{"compound": "zinc-blende Ge0.5Si0.5", "system": "Ta substitutional on Si (TaSi), atoms exchanged with reservoirs of the pure elements", "method": "rev-vdW-DF2 with HSE06 band edges", "remark": "not checked against measurements", "formation energy with the Fermi level at midgap [eV]": 3.03, "defect charge state q (EF at midgap) [e]": 0.00}